Calculated properties

crystal	symmetry	method	r2SCAN electronic dielectric constant
BaSrTiO₄	#12	r2SCAN	3.57
PaO₂F	#166	r2SCAN	4.96
NaTl₂BiF₆	#225	r2SCAN	2.99
trilithium vanadate (Li₃VO₄)	#31	r2SCAN	3.06
Rb₃ZnP₂H	#8	r2SCAN	3.54
Pb₂ZnF₆	#42	r2SCAN	3.08
CaSnSe₂	#166	r2SCAN	8.76
3R-copper scandium oxide	-	r2SCAN	5.51